DFT results

compound  case  method  remark  result
gaseous Mo(CF3)Cl5  name: pentachloro(trifluoromethyl)molybdenum  ωB97M-V//ωB97X-D3(BJ)  -  Mo 4d weight in the excess-electron MO of the relaxed anion 63 %; Cl 3p weight in the excess-electron MO of the relaxed anion 34 %; r.m.s. radius of the attached electron's orbital in the geometry-optimised anion 1.7 Å
a Si dangling bond (backed by two Si and one O) with added F near the interface of HfO2/SiO2 on Si(001) (model 2)  0.6 Å into the Si from interface 4, the lower (001) face of Si against SiO2  DFT (r2SCAN)  one site in one model; the site was built around H, so may be tight; a lower structure may be missing; not checked against measurements  defect binding energy (positive if binding is favorable) relative to F_i placed 6.6 Å inside the Si, with the Fermi energy at the VBM of Si 3.08 eV; binding energy relative to interstitial F at a depth of 6.6 Å in the Si (positive if bound) with the Fermi level at Si midgap 3.46 eV; binding energy E_b vs. F_i located 6.6 Å into the Si (E_F at the Si CBM, positive = bound) 3.57 eV
AlN(101̄0) with NH₂ and H coadsorbed one per site on all first-layer Al and N atoms respectively  band of the N-H stretch of hydrogen-bonded NH2 bonded to Al (one mode per cell) at the reacting site after the step N-H* + HfCl4 → N-HfCl3* + HCl, cell area 0.9 nm²  DFT (PBEsol)  the product may have lower forms  avg. bond length (stretching bonds) 1.039 Å
an extra Tl atom in organosilicate glass (SiCOH) with CH2 as a quarter of its bridges  mean over cells' lowest sites  DD-PBE0 on r2SCAN geometries  not checked against measurements; the glass is a bond-switching model; a charge between them is left out, as it didn't stay on the guest  charge-state transition level (3+/1+) referenced to the VBM 1.86 eV
S-site H in free-standing 1T-SnS₂ single layer  -  hybrid DFT (HSE06)  such sites, shapes and spins missed their lab check  net spin magnetic moment (q = +1) 0.0 μ_B; nearest-neighbour H–Sn distance in charge state +1 1.77 Å; Bader partial charge on the H atom, cell charge +1 -0.39 e; net spin magnetic moment (q = 0) 1 μ_B; nearest-neighbour H–Sn distance in charge state 0 1.79 Å; Bader partial charge on the H atom, cell charge 0 -0.39 e
InGaZnO₄ (amorphous, quench rate = 3 K/ps)  O atom (neighbours Ga at 1.82 Å (which has 3 O), Ga at 1.85 Å (4 O), In at 2.35 Å (5 O); 2.39 Å from the defect) at an O vacancy holding one H (charge 0; as H on metal; the missing O was bonded to 2 In, 1 Ga and 1 Zn; nearest metals Zn at 1.9 Å, Ga at 1.9 Å, In at 2.0 Å, In at 2.4 Å and Zn at 3.2 Å)  DFT (r2SCAN)  not checked against measurements; a learned potential made the glass; it may ionize in a larger cell; this form is never the stable one in HSE06  ¹⁷O a_iso -24.2 MHz; smallest-magnitude principal value of the ¹⁷O hyperfine tensor -13.9 MHz; ¹⁷O HFC tensor principal value of intermediate magnitude -14.1 MHz; ¹⁷O HFC tensor principal value of greatest magnitude -44.5 MHz
gaseous In(CH2Ph)Cl2  name: (benzyl)dichloroindium  ωB97M-V//ωB97X-D3(BJ)  -  In 5s weight in the excess-electron MO of the relaxed anion 31 %; In 5p weight in the excess-electron MO of the relaxed anion 28 %; C 2p weight in the excess-electron MO of the relaxed anion 17 %; Cl 3p weight in the excess-electron MO of the relaxed anion 14 %; excess-electron orbital weight outside the occupied free-atom shells (relaxed anion) 7 %; r.m.s. radius of the attached electron's orbital in the geometry-optimised anion 2.3 Å
reaction Ru(PhEt)* → Ru(cyclo[C(CHCH3)CHCHCHCHCH])* + H* on Ru(10-11)  PhEt: ethylbenzene  r2SCAN+rVV10//rev-vdW-DF2  this method puts whole depositions too far uphill  reaction energy relative to isolated adsorbed species, without coadsorbate interactions -1.00 eV
a-GaZnO (Ga:Zn = 1:2)  O atom (bonded to 1 Ga and 3 Zn; 2.92 Å from the defect) at an O vacancy holding two H (charge 0; as two H on metals; the missing O was bonded to 2 Ga and 1 Zn; nearest metals Ga at 1.8 Å, Zn at 2.0 Å, Zn at 2.5 Å, Zn at 2.6 Å and Zn at 3.5 Å)  DFT (r2SCAN)  such values missed their lab check; a learned potential made the glass; includes a lasting rearrangement of the glass  NQCC C_Q for ¹⁷O -2.53 MHz; electric field gradient asymmetry parameter 0.64
cleavage of free CF₃CF₂CHF₂⁺ into CHF₂CFCF₃ and F with the charge retained on the F fragment  parent molecule: 1,1,1,2,2,3,3-heptafluoropropane  ωB97M-V//ωB97X-D3(BJ)  not checked against measurements  E_diss at 0 K 10.69 eV
O on N's site in a stack of monoclinic HfO2(001) between TiN(111) electrodes  3.5 Å inside the electrode from interface 1, at a site bonded to 6 Ti, 6.3×10¹³ per cm²  DFT (PBEsol)  one site in one model; not checked against measurements  formation energy with the electron reservoir at the electrode Fermi level and O₂ and N₂ molecules as the atomic reservoirs -1.57 eV
Ga vacancy decorated with 2 H near the a-Al₂O₃/a-InGa₃Zn₂O₈ heterointerface  at a depth of 2.2 Å in amorphous InGa₃Zn₂O₈ from interface 1  hybrid DFT (HSE06)  one site in one model; includes a wider rearrangement of the stack; not checked against measurements  energy gained by binding 2 separate interstitial H atoms from 5.5 Å into a-InGa₃Zn₂O₈ (positive if bound), E_F at the middle of the a-InGa₃Zn₂O₈ band gap 0.25 eV
short-circuited TaN(111)/HfO₂(001)/TaN(111) capacitor with a polar Pca2_1 film and Ta-terminated electrodes  8 cation monolayers, rocksalt TaN epitaxially strained to the ferroelectric, atomically sharp interfaces, monodomain, P referenced to the Fm-3m fluorite phase  TASK on r2SCAN+rVV10 geometries  not checked against measurements; an electrode reconstructed  out-of-plane electric field in the film (negative when opposite to the polarization) 4.2 MV/cm
oxygen vacancy near the interface of silicon (001) with Si₄O₅N₂  a-Si₄O₅N₂ side, 1.3 Å from interface 2, site with 2 Si nearest neighbors  hybrid DFT (HSE06)  one site in one model  net spin moment of the cell at charge +2 0.00 μ_B; minimum Si–Si distance across the vacancy (q = +2) 4.11 Å
a-InGaO (In:Ga = 3:1)  O atom (bonded to 4 In; 2.53 Å from the defect) at interstitial H (charge -1; as H on metal; nearest metals In at 1.9 Å, In at 2.0 Å, In at 3.2 Å, In at 3.4 Å and In at 3.5 Å)  LAK on r2SCAN geometries  such values missed their lab check; a learned potential made the glass; usually not the lowest form at this charge  NQCC C_Q for ¹⁷O -2.45 MHz
aqueous-phase F⁻-induced B–O cleavage of the borosilicate glass model B(OH)F–OSi(OH)₃  3 additional explicit H₂O, etchant at 1 mol L⁻¹, associative reaction path  r2SCAN-D4/SMD//B3LYP-D4  this method missed its lab check; no saddle was found, so a constrained structure stands in for it  free energy of the second transition state (B–O bond breaking) relative to the isolated reactants at 25 °C 53.1 kJ mol⁻¹
Mo(110) with adsorbed CH₃CCCCH₃  -  r2SCAN+rVV10//rev-vdW-DF2  the same calculation in rev-vdW-DF2 missed its lab check  formation energy referenced to gas-phase CH₄ and H₂ 3.33 eV
monoclinic hafnium(IV) oxide  substitutional arsenic on the oxygen site (AsO), charge 0, spin 1/2, on the O site with 3 Hf at a mean 2.08 Å, about C1 symmetry, nucleus: Hf with 6 O at 2.06 to 2.28 Å and 1 As at 2.50 Å, 2.5 Å from the atom with the most spin  DD-PBE0 on HSE06 geometries  this charge is never the stable one; the isotropic part lacks core polarization  A_iso(¹⁷⁷Hf) 87.9 MHz; dipolar ¹⁷⁷Hf hyperfine coupling constant T (A∥ = a_iso + 2T) 8.31 MHz
gas-phase reaction Hf(NMe2)(OH)3 → Hf(OH)3 + NMe2  -  ωB97M-V//PBE0-D3(BJ)  not checked against measurements  ΔH_diss(298 K) of the bond 375.3 kJ mol⁻¹; G(products) − G(reactants) at 298 K and 1 bar 325 kJ mol⁻¹; G(products) − G(reactants) at 500 K and 1 bar 291 kJ mol⁻¹; G(products) − G(reactants) at 700 K and 1 bar 257 kJ mol⁻¹
product complex for the gas-phase ligand-exchange reaction TiCl₄ + Zn(C₂H₅)₂ → Ti(C₂H₅)Cl₃ + Zn(C₂H₅)Cl  spin multiplicity 1  ωB97X-D3(BJ)  -  d(Ti–Cl) for the bond broken by the reaction 2.50 Å; MBO of the Ti–Cl bond that breaks in the reaction 0.58; d(Zn–C) for the bond broken by the reaction 4.79 Å; MBO of the Zn–C bond that breaks in the reaction 0.00; Ti–C distance (bond formed in the reaction) 2.02 Å; Mayer bond order for the titanium–carbon bond established in the course of the reaction 1.12
amorphous In-Ga-Zn-O (In:Ga:Zn = 2:1:1)  In atom (bonded to 6 O; 3.79 Å from the defect) at an O vacancy holding two H (charge 0; as two H on metals; the missing O was bonded to 2 Ga and 1 Zn; nearest metals Ga at 1.9 Å, Zn at 1.9 Å, Ga at 2.2 Å, Ga at 2.8 Å and In at 3.6 Å)  HSE06 on r2SCAN geometries  such values missed their lab check, which had only other elements; a learned potential made the glass; includes a lasting rearrangement of the glass; the sign means little, as η is near 1  ¹¹⁵In NMR quadrupolar coupling parameter C_Q -128 MHz
Si-terminated Mo₃Si(110) with an adlayer of F atoms  surface cell area 1.35 nm²  optB88-vdW//rev-vdW-DF2  not checked against measurements; the surface itself rearranges; at best metastable in rev-vdW-DF2; may be far too high, as forms that rebuild the surface were set aside  ΔE_f per adsorbate at 20.0 nm^-2 vs. F₂(g), mean -3.56 eV
gaseous SnBr3I  name: tribromoiodotin  ωB97M-V//ωB97X-D3(BJ)  -  I(5p) character of the hole left by vertical ionisation 91 %; Br(4p) character of the hole left by vertical ionisation 8 %; √⟨r²⟩ of the orbital emptied upon vertical ionization 1.8 Å
bare Cu(111)  reaction H2 → H* + H* (dissociative adsorption), 0.88 nm² cell  r2SCAN+rVV10  -  QTAIM (Bader) charge of the reacting Cu atom at the transition state 0.06 e